First-principles data

1. orthorhombic TiFe2MnO6 (Pna21): r²SCAN+U computed Kane energy parameter of the lowest vertical band-to-band transition 0.01 eV, computed optical absorption edge minus bandgap 0.05 eV, birefringence at 589 nm 0.357, n(589 nm) 2.90
2. Mg6NbO8 (Pmma), gap: G0W0, wavelength: 589, thickness: 500: r2SCAN computed Kane energy parameter of the lowest vertical band-to-band transition 0.00 eV
3. tetragonal OsFeO4 (I41md): r²SCAN+U computed Kane energy parameter of the lowest vertical band-to-band transition 0.00 eV, computed optical absorption edge minus bandgap 0.48 eV, birefringence at 589 nm 0.184, n(589 nm) 2.44
4. orthorhombic In2Cu2O5 (Pna21): r²SCAN+U computed Kane energy parameter of the lowest vertical band-to-band transition 0.00 eV, computed optical absorption edge minus bandgap 0.63 eV, birefringence at 589 nm 0.425, n(589 nm) 2.52
5. orthorhombic BiLaO4 (Cmc21): r2SCAN computed Kane energy parameter of the lowest vertical band-to-band transition 0.63 eV
6. orthorhombic NdAsSe (Imm2), gap: HSE06, wavelength: 589, thickness: 500: r²SCAN+rVV10 (remark: 4f levels left out) computed Kane energy parameter of the lowest vertical band-to-band transition 4.59 eV
7. trigonal CaSi2Se2 (P-3m1): r2SCAN computed Kane energy parameter of the lowest vertical band-to-band transition 0.99 eV
8. orthorhombic Tl2S5 (thallium pentasulfide) (P212121): r²SCAN+rVV10 computed Kane energy parameter of the lowest vertical band-to-band transition 0.03 eV, computed optical absorption edge minus bandgap 0.15 eV